Calculated properties

* In₂O₃ (Ia-3) at a substitutional Ti doping level of 1.9×10²¹/cm³ (6.25% of In positions), periodic array of neutral dopants, site beside 6 O, at the undoped r2SCAN lattice, a competing form, moved to the site beside 6 O, site symmetry -3: r2SCAN meta-GGA (remark: not checked against measurements) energy relative to the preferred form with site symmetry 2 0.17 eV, average bond length around Ti 2.007 Å, off-centre displacement of titanium 0.00 Å
* In2O3 (Ia-3) with W on 3.12% of the In sites (9.5×10²⁰ cm⁻³), periodic array of neutral dopants, site beside 6 O, at the undoped r2SCAN lattice, lowest competing form, moved to the site beside 6 O, site symmetry -3: r2SCAN meta-GGA (remark: not checked against measurements) energy relative to the preferred form with site symmetry 2 0.19 eV, average bond length around W 2.033 Å, off-centre displacement of tungsten 0.00 Å, mag. moment/dopant 1.61 μB
* Ta-substituted In₂O₃ (Ia-3, 3.12% of In atoms replaced, dopant density 9.5×10²⁰ cm⁻³), periodic array of neutral dopants, site beside 6 O, at the undoped r2SCAN lattice, a competing form, moved to the site beside 6 O, site symmetry -3: r2SCAN meta-GGA (remark: not checked against measurements) energy relative to the preferred form with site symmetry 2 0.23 eV, average bond length around Ta 2.009 Å, off-centre displacement of tantalum 0.00 Å
* In₂O₃ (Ia-3) at a substitutional W doping level of 1.9×10²¹/cm³ (6.25% of In positions), periodic array of neutral dopants, site beside 6 O, at the undoped r2SCAN lattice, a competing form, moved to the site beside 6 O, site symmetry -3: r2SCAN meta-GGA (remark: not checked against measurements) energy relative to the preferred form with site symmetry 2 0.21 eV, average bond length around W 2.057 Å, off-centre displacement of tungsten 0.00 Å, mag. moment/dopant 2.04 μB